Simulation summary

compound  space group  system  method  remark  result  measured
ScTlS2  P6_3/mmc  -  DFT-PBEsol  -  theoretical minimum direct band gap 1.522 eV  -
wurtzite AlP  P63mc  -  DFT-PBEsol  -  ρ 2.352 g/cm³; average nearest-neighbor distance ⟨d_NN⟩ 2.366 Å; lattice parameter a 3.861 Å; c-axis lattice parameter 6.339 Å; mean distance between the phosphorus site and the 4 closest atoms 2.369 Å  AlP (cubic, F-43m): density 2.4 g/cm³ (300 K)
Hf3ZrS8  I-42m  -  DFT-PBEsol  -  formation energy per atom -1.38 eV atom⁻¹  -
Hf2Ti2NbN5  I4mm  -  DFT-PBEsol  -  formation energy per atom -1.81 eV atom⁻¹  -
Si3Ge2Sn  P3m1  -0.5% uniaxial strain along [0001]  DFT-PBE  -  theoretical band gap 0.00 eV  -
CdHgO2  P4/mmm  -  DFT-PBE  -  lattice parameter a 3.433 Å; c-axis lattice parameter 4.841 Å; ρ 10.04 g/cm³; average nearest-neighbor distance ⟨d_NN⟩ 2.420 Å  -
Na6Li2Ni5O10  Cm  -  PBE+U  -  mean atomic volume 12.5 Å^3/atom  -
YAgTe2  P-42_1m  uniaxial strain ε = -2% along [110]  PBE0@PBE  -  theoretical minimum direct band gap 2.247 eV  -
VSn2  P6_422  uniaxial strain ε = +3.6% along [0001]  PW91  -  net spin moment 0.23 μB/atom  -
Cr3SnO8  C2/m  at 9 gigapascals  HSE03  -  largest local spin magnetic moment μ_spin 2.169 μ_B  -
Cd2SeTe  P3m1  +2.25% biaxial strain parallel to (0001), zero out-of-plane strain  SevenNet-l3i5 (machine-learned potential)  -  E_strain 8.626 meV per atom; mean in-plane stress σ_∥ (positive = tensile) 1.774 GPa  -
TiSiO4  Cmmm  +1.5% biaxial strain in the (001) plane  DFT-PBEsol  without LO-TO splitting  maximum zone-center phonon frequency (no LO-TO splitting) 820 cm-1  -